Simulation summary

When niobium(III) nitride [#225] (uniaxial tension along [111] superimposed on a constant hydrostatic tensile stress of 2 GPa, other stress components relaxed, stress and strain relative to the hydrostatic state) is calculated with r²SCAN (remark: in r2SCAN the structure is unstable, or nearly so, even before it's strained), the strain enthalpy (at 45% tensile strain) is 1278.4 meV/atom, the strain enthalpy (at 47.5% tensile strain) is 1416.1 meV/atom, the strain enthalpy (at 50% tensile strain) is 1554.7 meV/atom, the strain enthalpy (at 52.5% tensile strain) is 1693.2 meV/atom, the strain enthalpy (at 55% tensile strain) is 1831.1 meV/atom and the strain enthalpy (at 57.5% tensile strain) is 1967.8 meV/atom.